Computed values

- the aqueous cleavage of the Ge-Si bond of Ge(SiH3)(OH)2-SiH3 (a cluster model of SiGe) by OH⁻, 2 further explicit waters, etchant at 1 mol/L, an alternative to the lowest path found, associative path: LC-ωPBE-D3(BJ)/SMD//B3LYP-D4 (remark: this method missed its lab check; ωB97M-V's barriers for Ge and SiGe are far above those from measured etch rates) Gibbs energy barrier at 25 °C (largest rise from the reactants or any minimum reached first) 76.6 kJ/mol
- GeH(GeH$_{3}$)$_{2}$-GeH$_{3}$ + HF + H$_{3}$O⁺ in water, Ge-Ge bond cleavage (cluster model of germanium), extra explicit H2O: 3, etchant: 1 M and preassociated, path: direct, adduct-free, not the lowest found: r2SCAN-D4/SMD//B3LYP-D4 (remark: this method missed its lab check; a structure keeps a stray imaginary mode; ωB97M-V's barriers for Ge and SiGe are far above those from measured etch rates) Gibbs energy barrier at 25 °C (largest rise from the reactants or any minimum reached first) 180.9 kJ/mol
- aqueous cleavage of the Si-Si bond of Si(OSiH3)(SiH3)(OH)-SiH3 (a cluster model of silicon with oxygen) by F⁻, associative pathway, 3 additional explicit waters, etchant concentration 1 mol/L: PBE0-D3(BJ)/SMD//B3LYP-D4 (remark: this method missed its lab check) Gibbs energy barrier at 25 °C (largest rise from the reactants or any minimum reached first) 49.7 kJ/mol, log10 of the Eyring rate per bond in s⁻¹ (25 °C, 1 mol/L of etchant) 4.1
- the aqueous cleavage of the Hf-O bond of Hf(OH)3-OY(OH)2(H2O) (a cluster model of doped or mixed HfO2) by acid hydrolysis with H3O⁺, 3 further explicit waters, etchant at 1 mol/L, hydrolysis: ωB97M-V/SMD//B3LYP-D4 (remark: this method missed its lab check; the metal has fewer neighbors than in many solids, so may react far more easily than its film; the metal may hold too few waters; ωB97M-V's barriers on metals are below measured ones; forms with a further bridge, which can be much lower, were left out) Gibbs energy barrier at 25 °C (largest rise from the reactants or any minimum reached first) 53.1 kJ/mol, log10 of the Eyring rate per bond in s⁻¹ (25 °C, 1 mol/L of etchant) 3.5
- aqueous cleavage of the Si-O bond of Si(SiH3)3-OH (a cluster model of silicon) by water (helped by H3PO4), direct mechanism with no adduct intermediate, 3 additional explicit waters, etchant concentration 1 mol/L: r2SCAN-D4/SMD//B3LYP-D4 (remark: this method missed its lab check) Gibbs energy barrier at 25 °C (largest rise from the reactants or any minimum reached first) 76.5 kJ/mol, log10 of the Eyring rate per bond in s⁻¹ (25 °C, 1 mol/L of etchant) -0.6
- hydrolysis of the Si–O bond in the SiO$_{2}$ cluster model Si(OSiH$_{3}$)(OH)$_{2}$-OSiH$_{3}$ by H2O in aqueous solution, no additional explicit waters, 1 M etchant, associative pathway: LC-ωPBE-D3(BJ)/SMD//B3LYP-D4 (remark: this method missed its lab check) Gibbs energy barrier at 25 °C (largest rise from the reactants or any minimum reached first) 143.8 kJ/mol, log10 of the Eyring rate per bond in s⁻¹ (25 °C, in pure water) -12.4
- cleavage of the Ge-H bond of GeH$_{2}$(SiH$_{3}$)-H (a cluster model of SiGe) by OH⁻ with N(CH$_{3}$)$_{4}$⁺ in aqueous solution, associative route in 1 M pre-associated etchant with 3 extra explicit solvent waters, an alternative to the lowest-lying route located: r2SCAN-D4/SMD//B3LYP-D4 (remark: this method missed its lab check; ωB97M-V's barriers for Ge and SiGe are far above those from measured etch rates) Gibbs energy barrier at 25 °C (largest rise from the reactants or any minimum reached first) 110.2 kJ/mol
- H$_{3}$O⁺-assisted Si–C bond cleavage by HF in the low-k organosilicate cluster model Si(OH)F$_{2}$-CH$_{3}$ in aqueous solution, associative route in 1 M pre-associated etchant with 3 extra explicit solvent waters, an alternative to the lowest-lying route located: ωB97M-V/SMD//B3LYP-D4 (remark: this method missed its lab check) Gibbs energy barrier at 25 °C (largest rise from the reactants or any minimum reached first) 152.4 kJ/mol
- the aqueous oxidation of the Si-Si bond of SiF3-Si(SiH3)(GeH3)2 (a cluster model of SiGe) by H2O2, 3 further explicit waters, etchant at 1 mol/L, multistep oxidation: ωB97M-V/SMD//B3LYP-D4 (remark: this method missed its lab check) Gibbs energy barrier at 25 °C (largest rise from the reactants or any minimum reached first) 65.1 kJ/mol, log10 of the Eyring rate per bond in s⁻¹ (25 °C, 1 mol/L of etchant) 1.4, log10 of the second-order Eyring rate constant per bond in L mol⁻¹ s⁻¹ (25 °C, dilute limit) 1.4
- reaction SiH(SiH$_{3}$)$_{2}$-SiH$_{3}$ + F⁻ (Si-Si cleavage, aqueous, Si cluster model), 1 additional explicit water molecule(s), etchant 1 mol/L, associative pathway: DLPNO-CCSD(T)/CBS//B3LYP-D4 plus ωB97M-V/SMD solvation (remark: this method missed its lab check; with so few waters the barrier may be far off) Gibbs energy barrier at 25 °C (largest rise from the reactants or any minimum reached first) 83.9 kJ/mol, log10 of the Eyring rate per bond in s⁻¹ (25 °C, 1 mol/L of etchant) -1.9